At the r2SCAN meta-GGA level, a film, in (11-20) orientation, of NbSiC2 (thickness ~8 Å, Ti replacing the outermost Nb atoms) shows a vacuum work function of 3.81 eV.